wurtzite GaN in P63mc, Pt on Ga's site, net spin 3 μB at charge 0 and 2 μB at charge -1; DFT-r2SCAN (remark: such values missed their lab check); free-to-bound emission linewidth at 0 K (hole capture in charge state -1): 0.33 eV
amorphous oxide with a metal composition of In:Ga:Zn = 2:3:1, O vacancy (charge +1; the missing O was bonded to 2 In and 2 Ga; nearest metals In at 2.0 Å, In at 2.4 Å, Ga at 2.4 Å, Ga at 2.7 Å and Zn at 3.1 Å); DFT-r2SCAN (remark: not checked against measurements; a learned potential made the glass; it may ionize in a larger cell; this form is never the stable one in HSE06); standard deviation of the full EPR spectrum due to In, Ga and H hyperfine splittings: 322.4 mT; RMS field spread σ_B of the whole In, Ga and H EPR hyperfine pattern about its center of gravity (largest single-nucleus contribution excluded): 53.3 mT; participation ratio P of the spin distribution (~170-atom cell, whole cell = 1): 0.062
Ru in P6_3/mmc, hexagonal, freestanding nanowire (growth direction [2-1-10], diameter 0.8 nm), 10 atoms per period; DFT-r2SCAN; fraction of bulk bonds broken in the ideal cut (bond cutoff 3.17 Å): 30 %; ratio of undercoordinated to total atoms N_uc/N_tot for the ideal bulk truncation: 80 %
CH3C(O)OOH + Si(OH)3(GeH3) → CH3COOH + Si(OH)3(OGeH3) (in water), 1 M in pure H2O, no dissociation, no explicit solvent waters; PBE0-D3(BJ)/SMD//B3LYP-D4 (remark: checked against only a few measurements); Δ_rG(25 °C): -449.8 kJ/mol